Simulation summary

When a Mn_{Sn} center in rutile SnO2 (charge state 0, 3 unpaired spins) is calculated with r2SCAN meta-GGA, the Mn–O distance to the 4 nearest O neighbors is 1.94 Å, the Mn–O bond-stretching force constant (4 nearest O neighbours) is 4.3 eV/Å², the Mn–O distance (5th to 6th nearest O atoms) is 1.96 Å and the bond-stretching force constant k between Mn and its 5th through 6th closest O atoms is 2.9 eV/Å².